With DFT (r2SCAN), we obtain for KLiRu2O8 (C2/m) an intraband plasma frequency of 0.81 eV, a √⟨v_F²⟩ of 0.80 ×10⁵ m/s, a ρ_0 × λ of 64.5 ×10⁻¹⁶ Ω m², a minimum plasma energy ħω_p of 0.50 eV, a highest plasma frequency ω_p in any direction of 0.99 eV and an electrical resistivity times electron mean free path (ρ·λ) for transport along the best axis of 41.3 ×10⁻¹⁶ Ω m². Calculations on Sn2Pd4LaBa (P-6m2) with DFT (r2SCAN) yield an intraband plasma frequency of 5.01 eV, a √⟨v_F²⟩ of 6.17 ×10⁵ m/s, a ρ_0 × λ of 13.6 ×10⁻¹⁶ Ω m², a minimum plasma energy ħω_p of 1.73 eV, a highest plasma frequency ω_p in any direction of 6.01 eV and an electrical resistivity times electron mean free path (ρ·λ) for transport along the best axis of 9.65 ×10⁻¹⁶ Ω m². With DFT (r2SCAN), we obtain for Ni6MnGe (P4/mmm) an intraband plasma frequency of 4.56 eV, a √⟨v_F²⟩ of 4.04 ×10⁵ m/s, a ρ_0 × λ of 11.1 ×10⁻¹⁶ Ω m², a minimum plasma energy ħω_p of 4.53 eV, a highest plasma frequency ω_p in any direction of 4.58 eV and an electrical resistivity times electron mean free path (ρ·λ) for transport along the best axis of 11.1 ×10⁻¹⁶ Ω m². Calculations on PtCa2Ge2 (P4/mbm) with DFT (r2SCAN) yield an intraband plasma frequency of 3.21 eV, a √⟨v_F²⟩ of 6.19 ×10⁵ m/s, a ρ_0 × λ of 30.7 ×10⁻¹⁶ Ω m², a minimum plasma energy ħω_p of 2.09 eV, a highest plasma frequency ω_p in any direction of 3.65 eV and an electrical resistivity times electron mean free path (ρ·λ) for transport along the best axis of 24.8 ×10⁻¹⁶ Ω m². Calculations on ZnRhNi14 (Amm2) with DFT (r2SCAN) yield an intraband plasma frequency of 4.88 eV, a √⟨v_F²⟩ of 2.94 ×10⁵ m/s, a ρ_0 × λ of 8.37 ×10⁻¹⁶ Ω m², a minimum plasma energy ħω_p of 4.54 eV, a highest plasma frequency ω_p in any direction of 5.10 eV and an electrical resistivity times electron mean free path (ρ·λ) for transport along the best axis of 7.60 ×10⁻¹⁶ Ω m². Calculations on ErAl (Pbcm) with DFT (r2SCAN) yield an intraband plasma frequency of 2.40 eV, a √⟨v_F²⟩ of 2.91 ×10⁵ m/s, a ρ_0 × λ of 27.3 ×10⁻¹⁶ Ω m², a minimum plasma energy ħω_p of 1.78 eV, a highest plasma frequency ω_p in any direction of 3.06 eV and an electrical resistivity times electron mean free path (ρ·λ) for transport along the best axis of 17.9 ×10⁻¹⁶ Ω m². Calculations on MgTaNi14 (P4/mmm) with DFT (r2SCAN) yield an intraband plasma frequency of 3.25 eV, a √⟨v_F²⟩ of 2.29 ×10⁵ m/s, a ρ_0 × λ of 15.4 ×10⁻¹⁶ Ω m², a minimum plasma energy ħω_p of 2.57 eV, a highest plasma frequency ω_p in any direction of 3.54 eV and an electrical resistivity times electron mean free path (ρ·λ) for transport along the best axis of 13.9 ×10⁻¹⁶ Ω m². With DFT (r2SCAN), we obtain for Cr5S4 (I4/m) an intraband plasma frequency of 1.78 eV, a √⟨v_F²⟩ of 1.80 ×10⁵ m/s, a ρ_0 × λ of 34.1 ×10⁻¹⁶ Ω m², a minimum plasma energy ħω_p of 1.28 eV, a highest plasma frequency ω_p in any direction of 2.49 eV and an electrical resistivity times electron mean free path (ρ·λ) for transport along the best axis of 23.0 ×10⁻¹⁶ Ω m². With DFT (r2SCAN), we obtain for ScPdGa2 (Cmcm) an intraband plasma frequency of 4.38 eV, a √⟨v_F²⟩ of 5.59 ×10⁵ m/s, a ρ_0 × λ of 15.0 ×10⁻¹⁶ Ω m², a minimum plasma energy ħω_p of 4.18 eV, a highest plasma frequency ω_p in any direction of 4.76 eV and an electrical resistivity times electron mean free path (ρ·λ) for transport along the best axis of 12.4 ×10⁻¹⁶ Ω m². Calculations on RuMgAs (P-62m) with DFT (r2SCAN) yield an intraband plasma frequency of 2.89 eV, a √⟨v_F²⟩ of 4.30 ×10⁵ m/s, a ρ_0 × λ of 26.8 ×10⁻¹⁶ Ω m², a minimum plasma energy ħω_p of 1.90 eV, a highest plasma frequency ω_p in any direction of 4.21 eV and an electrical resistivity times electron mean free path (ρ·λ) for transport along the best axis of 12.9 ×10⁻¹⁶ Ω m². With r2SCAN+rVV10, we obtain for C40H24F4N2O8Ru2 (P-1) an intraband plasma frequency of 0.40 eV, a √⟨v_F²⟩ of 0.75 ×10⁵ m/s, a ρ_0 × λ of 403 ×10⁻¹⁶ Ω m², a minimum plasma energy ħω_p of 0.02 eV, a highest plasma frequency ω_p in any direction of 0.70 eV and an electrical resistivity times electron mean free path (ρ·λ) for transport along the best axis of 139 ×10⁻¹⁶ Ω m². Calculations on CrMo4V (P4/mmm) with DFT (r2SCAN) yield an intraband plasma frequency of 7.04 eV, a √⟨v_F²⟩ of 7.11 ×10⁵ m/s, a ρ_0 × λ of 7.51 ×10⁻¹⁶ Ω m², a minimum plasma energy ħω_p of 6.83 eV, a highest plasma frequency ω_p in any direction of 7.14 eV and an electrical resistivity times electron mean free path (ρ·λ) for transport along the best axis of 7.50 ×10⁻¹⁶ Ω m².